First-principles data

## substrate-free Hf0.5Zr0.5O2 film with a thickness of 8 cation layers, cut parallel to the (011) plane of the polar Pca21 crystal, P along c, Hf and Zr ordered on alternate planes, adsorption of 1 × (F⁻ on the positive side, H⁺ on the negative side) per 37 Å²
one-shot HSE06 on r2SCAN+rVV10 orbitals and geometries results
remark: this method missed its lab check; sensitive to the arrangement of H; the k-mesh can miss a band edge
E_vac − E_VBM(bulk) at the positive polar surface: 9.38 eV
ionisation potential from the bulk valence band maximum at the negatively polarised face: 6.89 eV

## substrate-free ZrO2 film with a thickness of 12 cation layers, cut parallel to the (011) plane of the polar Pca21 crystal, c-axis polarization, 1×2 surface periodicity, positive face gaining and negative face losing 1 O²⁻ per 76 Å²
one-shot HSE06 on r2SCAN+rVV10 orbitals and geometries results
remark: not checked against measurements; the k-mesh can miss a band edge
ionization potential of the positively poled surface: 6.54 eV
IP on the negative side of the polarization: 6.63 eV
electron affinity of the positive polar surface: 1.97 eV
E_vac − E_CBM at the negative polar face: 2.05 eV
calculated electronic band gap (counting any surface states): 4.58 eV

## substrate-free HfO2 film with a thickness of 8 cation layers, cut parallel to the (110) plane of the polar Pca21 crystal, biaxially strained by -3%, bare surfaces, polar axis [001]
r2SCAN+rVV10 results
remark: not checked against measurements; it may have no barrier to the lower form; only metastable; the k-mesh can miss a band edge
mean IE of the two faces: 5.50 eV
electron affinity averaged over both surfaces: 1.54 eV
calculated electronic band gap (counting any surface states): 3.96 eV